| Formula | Symmetry | Case | Theory | Result |
|---|---|---|---|---|
| LaZnSbO | P4/nmm | (100) surface | RPBE | adsorption energy of OH by RPBE -0.85 eV |
| Ca2IrO4 | P-62m, hexagonal | (10-10)-oriented surface | RPBE | adsorption energy of OH by RPBE -0.40 eV; adsorption energy of OOH by RPBE 2.71 eV; adsorption energy of OH less that of OOH by RPBE -3.112 eV |
| Sr4IrZn3 | Pmm2 | (001) surface | RPBE | adsorption energy of OH by RPBE -1.62 eV; adsorption energy of Cl by RPBE -2.55 eV; adsorption energy of Cl less that of OH by RPBE -0.924 eV |
| MnPt5Ge | P4/mmm, tetragonal | (112)-oriented surface, slab: large | RPBE | adsorption energy of OH by RPBE 0.48 eV; adsorption energy of OOH by RPBE 3.81 eV; adsorption energy of OH less that of OOH by RPBE -3.338 eV |
| DyCoSi | Pnma | (101) surface | RPBE | adsorption energy of OH by RPBE -1.64 eV; adsorption energy of Cl by RPBE -2.37 eV; adsorption energy of Cl less that of OH by RPBE -0.732 eV |
| Ni2CuSn | Fm-3m, cubic | (110)-oriented surface | RPBE | adsorption energy of OH by RPBE 0.25 eV; adsorption energy of Cl by RPBE -0.79 eV; adsorption energy of Cl less that of OH by RPBE -1.044 eV |